First-principles data

According to MS2, P on the O site (PO) in a sheet of WO2 (with 12.5% phosphorus) (remark: doubtful) has a WF of 6.71 eV.
According to GGA-PBE, Ga5Sb4Bi (11-20) (space group R3m, no. 160) (6.6 Å slab) has a valence band maximum below the vacuum level of 4.49 eV.